Computed values

Within LDA on r2SCAN+rVV10 geometries, a t-Hf0.5Zr0.5O2 (100) slab in vacuum (P42/nmc, 8 cation layers) (indexed on a 3.6 × 3.6 × 5.2 Å cell, Hf and Zr in alternate planes, with 2 H2O taken up on each face per 37 Å² cell) (remark: the same calculation in r2SCAN+rVV10 missed its lab check; rough, as the bare film leaves this phase) is found to have an E_ads per H2O on the clean slab (negative if exothermic) of -1.688 eV.
Within r2SCAN+rVV10, a freestanding ZrO2 membrane with (011) faces and 8 cation layers, derived from the polar oIII polymorph (Pca2_1) (polar axis c, in-plane lattice relaxed, with areas as cut, with 1 × (OH⁻ added on the positive face and H⁺ added on the negative face) per 38 Å² cell) (remark: not checked against measurements; rough, as the bare film leaves this phase) is found to have a reaction energy relative to the bare film per pair of charges added to the surfaces, with uptake of H2O (negative if favorable) of 0.129 eV.
Within LDA on r2SCAN+rVV10 geometries, a freestanding HfO2 membrane with (011) faces and 8 cation layers, derived from the polar oIII polymorph (Pca2_1) (polar axis c, with 3 × (O replaced by 2 F) on each face per 37 Å² cell) (remark: not checked against measurements; includes the effect of the field from its faces' net charge; rough, as the bare film leaves this phase) is found to have a reaction energy relative to the bare film per O replaced by 2 F, consuming HF and releasing H2O (negative if favorable) of -1.804 eV.